Calculated properties

DFT (r2SCAN) predicts that Lu15ScO24 (C2) has a hole effective mass at 13° from the a* axis of 3.3 m₀, a mh* (13° from c) of 4.1 m₀ and a b-axis hole effective mass of 4.2 m₀.